{"formula": "PdAg6", "sg": "R-3m", "case": "at 10 GPa", "xc": "LDA", "density of states within about 0.2 eV of the Fermi level [states/eV per atom]": 0.260}
{"formula": "Ti4C3", "sg": "R-3m", "xc": "r2SCAN+rVV10", "density of states within about 0.2 eV of the Fermi level [states/eV per atom]": 0.418}
{"formula": "tetragonal PdNiSn4", "sg": "P4/mmm, #123", "case": "+0.75% uniaxial strain parallel to [001]", "xc": "r2SCAN", "density of states within about 0.2 eV of the Fermi level [states/eV per atom]": 0.386, "energy relative to the unstrained cell [meV/atom]": 0.309, "uniaxial stress, positive in tension [GPa]": 0.758}
{"formula": "tetragonal V8Cr", "sg": "I4/mmm, #139", "xc": "MS1", "density of states within about 0.2 eV of the Fermi level [states/eV per atom]": 1.587}